Simulation summary

SrMn<sub>2</sub>P<sub>2</sub> (I4/mmm) was studied in r2SCAN meta-GGA, where its maximum magnetic moment on an individual atom equals 3.63 Bohr magnetons, its net magnetization equals 0.00 T and its lowest energy among non-FM spin configurations, referenced to FM equals -465 meV per magnetic atom.
Within r2SCAN meta-GGA, RbZnSb (P4/nmm) is found to have a volume of 31.1 Å^3/atom.